When a neutral Ru vacancy (14-fold site) in Ta5Ru6Cu in Immm (24-atom cell) is calculated with DFT-r2SCAN, the density of states N(E) averaged over approximately E<sub>F</sub> ± 0.4 eV is 0.414 states/eV per atom. When Ca<sub>4</sub>Cu<sub>2</sub>O<sub>3</sub>S<sub>3</sub> in #5 is calculated with MACE-MPA-0 (machine-learned potential), the enthalpy of formation is -1.77 eV atom⁻¹. When the (100) surface of TaNbWSi6 in Fmm2 (6.9 Å film) is calculated with r2SCAN+D3(BJ)-ATM+SOC, the density of states N(E) averaged over approximately E<sub>F</sub> ± 0.2 eV is 0.556 states/eV per atom. We ran DFT-PBEsol on Gd2Sn2O7 in Fd-3m and found that its length of lattice vector a is 10.45 Å. As measured, it has a = 10.46 Å (pyrochlore). We ran r2SCAN+rVV10 on Bi substituting for Si in BaSi2 in P4332 (1 in 32) and found that its substitution energy is 0.54 eV. We ran DFT-PBEsol on V<sub>Fe</sub><sup>×</sup> in CoFeNi<sub>5</sub>Pt in #123 (32-site supercell, all Δμ = 0 relative to the elemental phases) and found that its E<sub>form</sub> is 2.15 eV. When Mn<sub>Cr</sub> in CrMoO<sub>7</sub>V in #2 (on 1 of 4 sublattice sites) is calculated with DFT-HSE06, the length of lattice vector a is 5.508 Å, the b lattice parameter is 6.705 Å, the cell parameter along the c axis is 7.827 Å, the ⟨d⟩ from the doped site to its 6 NNs is 1.998 Å and the change in average atomic volume is 0.932 %. When the In<sub>3</sub>RhSc<sub>3</sub>Sn<sub>2</sub> (10-10) surface in #189 (film thickness 6.3 Å) is calculated with r2SCAN+SOC, the work function Φ is 4.05 eV. We ran DFT-HSE06 on H<sub>O</sub> (site 1 of 5) in CaGe<sub>2</sub>O<sub>5</sub> in #2 (on 1 of 20 sublattice sites) (remark: doubtful: it includes the strain energy of another functional's geometry) and found that its substitution energy is 4.44 eV. When BaBiSb in #15 is calculated with MACE-MPA-0 (machine-learned potential), the Debye temperature Θ<sub>D</sub> from the average sound velocity is 80.53 K. We ran DFT-r2SCAN on LiC2HO2 in P-1 and found that its computed E<sub>g</sub>^dir is 3.728 eV. When RhTi<sub>2</sub>W in #123 is calculated with DFT-HSE06 (remark: doubtful: it includes the strain energy of another functional's geometry), the enthalpy of formation is -0.54 eV atom⁻¹. We ran AM05 on Cu<sub>4</sub>Ge<sub>2</sub>SeTe<sub>5</sub> in #1 and found that its density of states N(E) averaged over approximately E<sub>F</sub> ± 0.4 eV is 0.277 states/eV per atom. We ran DFT-HSE06 on the Co<sub>3</sub>Ir<sub>2</sub>Rh (11-20) surface in #156 (film thickness 3.9 Å) and found that its net spin moment is 1.25 μB per atom. We ran MACE-MPA-0+D3(BJ) (machine-learned potential) on a neutral Cu vacancy in SrCuInSe3 in P21/m (24-atom cell, from the pure elements) and found that its E<sub>form</sub> is 0.33 eV. When Hf<sub>Bi</sub> (site 1 of 3) in Bi<sub>3</sub>InSe<sub>6</sub> in #8 (on 1 of 9 sublattice sites) is calculated with DFT-PBEsol (remark: doubtful: it includes the strain energy of another functional's geometry), the substitution energy is -1.93 eV.